According to r2SCAN+rVV10, a single Au adatom on Ge(100)-(2×1):H (1 H per Ge dimer atom) (remark: this method missed its lab check on metal adatoms; the adatom is metastable, as it's lower once it enters or rearranges the surface) has an adsorption energy from the free atom (negative if bound) of -2.301 eV. According to harmonic transition-state theory on optB88-vdW//rev-vdW-DF2, the reaction Zr(CH3O)* + H* → Zr* + CH3OH* on Si-terminated ZrSi2(021) (axes c < a < b) (remark: the same calculation in rev-vdW-DF2 missed its lab check on barriers; the path's real top is probably higher; only an estimate, as no saddle converged) has a log10 of the forward rate constant in s⁻¹ (200 °C, per site at unit coverages) of -12.3, a log10 of the forward rate constant in s⁻¹ (300 °C, per site at unit coverages) of -7.7, a log10 of the forward rate constant in s⁻¹ (400 °C, per site at unit coverages) of -4.5 and a log10 of the backward rate constant in s⁻¹ (300 °C, per site at unit coverages) of 11.2. According to r2SCAN molecular dynamics, the recoil ejection of Co from the surface of pristine Co(0001) (one recoil event of 6.708 eV, momentum normal to the surface and toward the vacuum, outermost Co held to the surface by 9 Co–Co bonds, 0.63 nm² cell at 0 K) has a kinetic energy of the Co along the normal (at 108.7 fs) of 1.03 eV, a kinetic energy of the Co along the normal (at 140.84 fs) of 0.69 eV and a kinetic energy of the Co along the normal (at 175.39 fs) of 0.52 eV. According to optB88-vdW on rev-vdW-DF2 geometries, an ordered monolayer of the carboxylic acid C7H5F9O2 (R-COOH → RCOO* + ½ H2, R = 1H,1H,2H,2H-perfluorohexyl) on clean tungsten (110) surface (remark: not checked against measurements; a small difference, which magnifies errors; at one density or more, a carboxylate has bent over, and binds through its carbon too) has a reaction energy per added molecule (on going from 2.36 to 2.83 per nm², negative if favourable) of -2.1 eV and a reaction energy per added molecule (on going from 2.83 to 3.54 per nm², negative if favourable) of -3.3 eV. According to ωB97X-D3(BJ), the protonolysis reaction ZrCl3I(g) + HI(g) → ZrCl2I2(g) + HCl(g) has a reaction entropy at 298 K and 1 bar of -1.9 J/(mol K) and a zero-point contribution to the reaction enthalpy of 2.2 kJ/mol. According to rev-vdW-DF2//r2SCAN+rVV10, the reaction 1/2 I2(g) → I(surface) on Rh(100) + 13.9 I/nm² (adsorbed on the bare surface) (simulation cell with a 1.15 nm² cross-section parallel to the surface) (remark: r2SCAN+rVV10 missed its lab check; a rebuilt layer, which a real surface needn't reach; r2SCAN+rVV10's magnetism here may be an artefact) has a mean reaction energy (from zero up to this coverage) of -1.26 eV and a mean reaction energy (from 10.5 per nm² up to this coverage) of -0.33 eV. At the r2SCAN meta-GGA level, a zirconium self-interstitial (Zr_{i}) in monoclinic ZrO2 (μ_tot(q = 0) = 0 μB, μ_tot(q = -1) = 1 μB, q = 0 in a metastable atomic configuration) (remark: one vibration describes it poorly; the host also self-traps holes; such values missed their lab check) shows an emission width at 0 K (hole capture at charge -1) of 0.38 eV. According to HISS, an N vacancy near the interface of pseudomorphic Al0.25Ga0.75N on GaN(0001) (1.0 Å into the Al0.25Ga0.75N from interface 1, the Ga face, (0001), of GaN against Al0.25Ga0.75N) (remark: one site in one model; a metastable level in HSE06; the same calculation in HSE06 missed its lab check) has a transition level above valence band of GaN (+3/+2) of 0.94 eV and a transition level above valence band of GaN (+2/+1) of 0.87 eV. At the PBE0-D3(BJ) on r2SCAN+rVV10 geometries level, the reaction Si-C + H2S → Si-SH + H-C of one molecule with one Si-C bond in hydrogenated amorphous silicon carbide (SiC:H) with 42% H (modelled as Si40C44H60) (at one 1.88 Å bond picked as typical, with the attacked Si bonded to 4 C, and the leaving C to 2 H and 2 Si at angles of 107°, 108° and 111° to the bond) (remark: not checked against measurements; the glass is a bond-switching model) shows an energy of the molecule beside the bond before it reacts (relative to the free gas and the empty glass) of -0.32 eV. According to RPBE//rev-vdW-DF2, the reaction 5 TiCpCl3(g) + 27/2 Si2Cl6(g) + 5/2 H2(g) → Ti5Si3(s) + 24 SiCl4(g) + 5 CpH(g) (remark: this method missed its lab check, putting depositions too far uphill) has an electronic reaction energy of 4.15 eV, a reaction free energy with each gas at 1 bar (200 °C) of -0.22 eV, a reaction free energy with each gas at 1 bar (300 °C) of -1.04 eV and a reaction free energy with each gas at 1 bar (400 °C) of -1.82 eV. At the binary-encounter-Bethe (BEB) theory on G0W0 levels//ωB97X-D3(BJ) level, gaseous SiFClI2 (name: chlorofluorodiiodosilane) (remark: not checked against measurements) shows a total electron-impact ionization cross section at 12 eV of 1.04 Å², a total electron-impact ionization cross section at 15 eV of 3.71 Å², a total electron-impact ionization cross section at 20 eV of 7.85 Å², a total electron-impact ionization cross section at 30 eV of 13.2 Å², a total electron-impact ionization cross section at 50 eV of 16.7 Å² and a total electron-impact ionization cross section at 70 eV of 17.0 Å². At the HSE06 hybrid DFT level, a substitutional vanadium impurity at the silicon site neighboring a substitutional phosphorus impurity at the silicon site in 4H-SiC (lowest-energy configuration for each charge state) (remark: not checked against measurements) shows a change in formation energy at a hydrostatic volume change of -1.5% (charge 0) of 71 meV, a change in formation energy at a hydrostatic volume change of +1.5% (charge 0) of -70 meV, a change in formation energy at -2% biaxial strain in the (001) plane (charge 0) of 230 meV, a change in formation energy at +2% biaxial strain in the (001) plane (charge 0) of -256 meV, a change in formation energy at -1% strain under uniaxial stress along [100] in the most favourable orientation (charge 0) of 34 meV and a change in formation energy at +1% strain under uniaxial stress along [100] in the most favourable orientation (charge 0) of -68 meV.